{"compound": "TlCrO2Cl2", "space_group": "Pmm2", "system": "Co substituting for Cr, 1 in 4", "method": "hybrid DFT (HSE06)", "theoretical largest gap near EF [eV]": 1.245, "theoretical occupied-unoccupied gap [eV]": 0.685, "total spin magnetic moment of the cell [μB]": 11, "largest single-site spin moment (m_max) [μB]": 2.887}
{"compound": "Sn2MnTe4", "space_group": "C2/m", "method": "MACE-MPA-0 (machine-learned potential)", "min. optical phonon freq. at Γ (imag. as negative) [cm^-1]": 44.35}
{"compound": "BiSb₃S₂Se₂Te₂", "space_group": "Cm, No. 8", "method": "r2SCAN+D3(BJ)", "mixing energy relative to Sb₂SSeTe and Bi₂SSeTe in the C2/m structure [meV atom⁻¹]": -2.112}
{"compound": "ordered K₁.₂₅Li₀.₇₅O", "space_group": "P4̄3m, No. 215", "method": "MACE-MPA-0 (machine-learned potential)", "highest Γ-point phonon frequency of the simulation cell [cm^-1]": 361.6}